Simulation summary

1. V6RhNi (Pm-3): r2SCAN density 7.503 g cm⁻³, average nearest-neighbor distance 2.392 Å, lattice constant a 4.694 Å, mean bond length between the Rh site and its 12 nearest neighbours 2.631 Å
2. Rb2LiZrOF5 (I4mm): r2SCAN density 4.135 g cm⁻³, average nearest-neighbor distance 2.209 Å, lattice constant a 5.862 Å, c 8.881 Å, mean bond length between the Li site and its 6 nearest neighbours 2.215 Å
3. ordered Zr2BSn0.5Ge0.5 (P-6m2): r2SCAN density 6.449 g cm⁻³, average nearest-neighbor distance 2.547 Å, lattice constant a 3.467 Å, c 14.29 Å, mean bond length between the Zr site and its 3 nearest neighbours 2.393 Å
4. In2PN (P-4m2): r2SCAN density 5.631 g cm⁻³, average nearest-neighbor distance 2.304 Å, mean separation ⟨d⟩ between phosphorus and its 4 closest neighbors 2.495 Å, mean separation ⟨d⟩ between nitrogen and its 4 closest neighbors 2.240 Å
5. Mg4ZrAg (P4/mmm): r2SCAN density 3.952 g cm⁻³, average nearest-neighbor distance 2.971 Å, lattice constant a 3.280 Å, c 11.57 Å, mean bond length between the Zr site and its 12 nearest neighbours 3.180 Å
6. HfRh2Co (P4/mmm): r2SCAN density 12.51 g cm⁻³, average nearest-neighbor distance 2.711 Å, lattice constant a 4.024 Å, c 3.633 Å, mean bond length between the Co site and its 12 nearest neighbours 2.756 Å
7. Nb3CrC4 (Pm-3m): r2SCAN density 7.236 g cm⁻³, average nearest-neighbor distance 2.215 Å, lattice constant a 4.430 Å, mean separation ⟨d⟩ between niobium and its 6 closest neighbors 2.215 Å, mean separation ⟨d⟩ between chromium and its 6 closest neighbors 2.215 Å
8. CoNi2Si3P6 (C2): r2SCAN density 3.714 g cm⁻³, average nearest-neighbor distance 2.187 Å, lattice constant a 11.90 Å, b-axis lattice constant 4.951 Å, c 7.348 Å, lattice parameter β (conventional cell) 112.8 deg